First-principles data

r2SCAN meta-GGA gives rhombohedral C8 Pd1 Sb8 Zr12 [R-3m] an incompressibility of 94 GPa.
r2SCAN meta-GGA predicts that LiCu4In [F-43m] has a magnetic moment per atom of 0.0 μB/atom.
r2SCAN meta-GGA gives hexagonal Er1 Ni1 Sc1 [P-62m] a cell volume per atom of 20 Å^3/atom.
HSE06 hybrid DFT predicts that tetragonal Bi2 Hg1 O2 S2 [P-4m2] has a calculated minimum direct band gap of 2.24 eV.